Computed values

Formula & Functional & Remark & Result \\
\hline
Cl abstraction from adsorbed cyclo[CH(SiCl)CHCHCHCH] giving adsorbed cyclo[CH(Si)CHCHCHCH] and adsorbed Cl on Ru/Si-terminated CsCl-type RuSi(110) & rev-vdW-DF2 & - & TS Cl···Si distance (bond cleavage) 2.91 Å; ν‡ (magnitude of the imaginary frequency, fixed slab) 69 1/cm; net Bader charge of the adsorbate at the transition state -0.44 e; zero-point energy contribution to the forward activation barrier -0.02 eV \\
loss of one Cl atom from adsorbed SiClI2 to the surface, forming SiI2* and Cl*, on Si-terminated Mo3Si(110) & rev-vdW-DF2 & - & TS Cl···Si distance (bond cleavage) 3.10 Å; ν‡ (magnitude of the imaginary frequency, fixed slab) 95 1/cm; net Bader charge of the adsorbate at the transition state -0.58 e; zero-point energy contribution to the forward activation barrier -0.01 eV \\
reaction SiBr2Cl* → SiBr2* + Cl* on Si-terminated ZrSi2(021) (axes c < a < b) & rev-vdW-DF2 & the saddle has no imaginary mode on a rigid slab; the surface itself rearranges & TS Cl···Si distance (bond cleavage) 2.44 Å; net Bader charge of the adsorbate at the transition state -0.77 e; zero-point energy contribution to the forward activation barrier -0.03 eV \\